CsK₂InBr₄ (I4/mmm, No. 139) / hybrid DFT (HSE06) (remark: doubtful: the cell and its end members may not have kept one structure) / alloy formation enthalpy from the I4/mmm parent compounds K₃InBr₄ and Cs₃InBr₄ 16.59 meV/atom